[PBEsol] In2Al4PAs5 (space group P3m1, #156), Al-site Be (next to 2 Al, 3 As and 3 P), 1 in every 12 substituted: cell parameter a = 3.783 Å, lattice parameter c = 18.48 Å, average bond length at the dopant site (8 nearest neighbors) = 2.579 Å, volumetric strain based on volume per atom = -1.093 %
[EAM (force field)] FeCo2Pd (space group P4mm, #99): K0 = 173 GPa
[MACE-MPA-0+D3(BJ) (machine-learned potential)] ordered HfS1.25Se0.75 (space group Cm, #8): average volume per atom = 22 A^3/atom
[r2SCAN] magnesium sulphide (space group P6_3mc, #186), (10-10)-oriented surface, 7.0 Å slab (remark: doubtful: it includes the strain energy of another functional's geometry): specific surface energy = 0.7 J m-2
[MACE-MPA-0 (machine-learned potential)] LaScBiAlO6 (space group R3): average volume per atom = 13 A^3/atom
[r2SCAN] hafnia, (100) slab, ≈10-Å-thick layer: computed band gap = 4.6 eV
[PBEsol] MgZnTe2 (space group R3m), neutral Zn vacancy (site 1 of 2), 32-atom cell (remark: doubtful: the moment doesn't fit the electron count, so bands are partly filled on this k-mesh): net spin magnetic moment per cell = 1.308 Bohr magnetons, largest atomic spin magnetic moment = 0.142 Bohr magnetons
[LDA] LaYAl2O6 (space group R32), neutral La-on-Y antisite, 40-atom cell, from the pure elements (remark: doubtful: it includes the strain energy of another functional's geometry): E_f = 0.1 eV
[PBEsol] delafossite CuRhO2 (space group R-3m, #166), (11-20)-oriented surface, 7.7 Å slab: specific surface energy = 1.4 J m-2
[LDA] VAg3 (space group Pm-3m), (111) surface, 7.2 Å film: DOS near EF (about ±0.2 eV) = 0.982 states/eV per atom, spin polarization near EF = 73.68 %, largest atomic spin magnetic moment = 3.031 Bohr magnetons
[PET-OMat-S (machine-learned potential)] Hf2ZrNbTi4Si8 (space group Pmm2, #25) (remark: doubtful: the cell and its end members may not have kept one structure): enthalpy of mixing ΔH_mix from the Pmm2 end members Zr3NbTi4Si8 and Hf3NbTi4Si8 = 0.446 meV per atom
[GFN1-xTB (tight binding)] Si7C (space group P-43m, #215), neutral vacancy on the C sublattice, simulation box of 32 atoms: DOS near EF (about ±0.4 eV) = 0.436 states/eV per atom